DFT results

[DFT (LDA)] Sr-substituted HfO2 in the tetragonal P42/nmc structure (6.25% of cation sites, filled layer by layer in adjacent planes normal to the polar phase's c axis) with charge-balancing vacancies on 3.12% of the O sublattice, relaxed lattice, Hf30Sr2O62 simulation cell (remark: the same calculation in r2SCAN+rVV10 missed its lab check; the tetragonal cell is distorted, and is tetragonal only on average): one third of the trace of the static dielectric tensor at fixed strain = 27.5, lowest principal clamped static permittivity ε^S = 25.1, intermediate principal value of the clamped static dielectric tensor = 27.8, largest principal static ε_r at constant strain = 29.7
[DFT-HSE06] polar orthorhombic (space group No. 29) HfO2 co-substituted with Al (12.5% of cation sites) and Ti (6.25% of cation sites) plus compensating O-site vacancies (3.12% of O sites), zero stress, one Hf26Al4Ti2O62 special quasirandom structure (SQS) (remark: the polar phase is strongly distorted): one third of the trace of the static dielectric tensor at fixed strain = 30.3, clamped static relative permittivity along a (long axis) = 19.6, b-axis static k value at fixed strain = 29.7, static dielectric constant along the polar c axis at fixed strain = 41.7
[DFT-r2SCAN] anion-doped polar o-Hf0.5Zr0.5O2 with 3.12% of the anion sites occupied by N and 1.56% of the O sites vacant as charge compensation, (001) epitaxial film, 0% biaxial strain, alloy modeled by one Hf16Zr16O61N2 SQS (remark: not checked against measurements): one third of the trace of the static dielectric tensor at fixed strain = 23.4, ε_zz^S (static, z along the film normal) = 24.7, mean optical dielectric constant = 4.95, clamped static relative permittivity along a (long axis) = 20.6, b-axis static k value at fixed strain = 24.7, static dielectric constant along the polar c axis at fixed strain = 24.7
[r2SCAN+rVV10 with PBEsol's Born charges and ε∞] SrTiO3 perovskite with 1 Ca on Ti sites and 1 oxygen vacancy per 4 f.u., lowest-energy configuration found, relaxed at zero stress, space group Cm, pseudocubic axes a ≤ b ≤ c, single domain, clamped, 0 K (remark: this method missed its lab check; the perovskite cell is partly reconstructed; the cell is polar, so this may be a frozen ferroelectric's response; omits the quantum motion that keeps real SrTiO3 non-polar): mean static relative permittivity = 37.0, a-axis static dielectric constant = 43.1, static dielectric tensor component ε_bb = 52.3, c-axis static dielectric constant = 15.7